Calculated properties

Compound  Space group  System  Functional  Calculated minimum vertical band gap [eV]
InSrS2Cl  C2/m, No. 12  same cell size and shape as SrBiS2Cl  evGW0@r2SCAN  2.947
InCuCa2S4  I-42m, No. 121  -  HSE06  2.271